Computed values

formula  symmetry  case  method  remark  result  expt.
CoSi2  -  (110)-cut slab, about 8 Å thick, with Fe for the outermost Si  DFT-PBEsol  -  net moment 1.02 μB/atom  -
WC-type NbN  -  (11-20) surface, 8.9 Å film  DFT-PBE  -  work function 4.09 eV  NbN (phase not stated): work function 3.92 eV
ScVSi2S2  P4mm, tetragonal  -  DFT-PBEsol  -  density of states within about 0.4 eV of the Fermi level 0.454 states/eV per atom  -
Cs3P2BrCl8  C2/m, monoclinic  -  SevenNet-0 (machine-learned potential)  -  highest zone-centre vibration of the computed cell 411.1 cm⁻¹; energy of mixing from Cs3P2Cl9 and Cs3P2Br9 in the P-3m1 structure -6.024 meV/atom  -
pyrite-type OsS2  Pa-3, cubic  (001) surface, 5.6 Å film  DFT (r2SCAN)  -  surface energy 1.48 J/m2  -
Si2GeO6  C2  neutral Ge-on-Si antisite, 36-atom cell, from the pure elements  MACE-MPA-0 (machine-learned potential)  -  defect formation energy 3.59 eV  -
TaNbRu2  P4/mmm  (110) surface, 8.6 Å film  DFT (r2SCAN)  -  mean distance to the nearest neighbour 2.641 Å; distance between the film's outermost nuclei 6.701 Å; shortest distance between two atoms 2.563 Å  -
MnFe3  P4/mmm, tetragonal  under +1% of biaxial strain in the (001) plane  DFT (LDA)  doubtful  density of states within about 0.4 eV of the Fermi level 1.576 states/eV per atom  -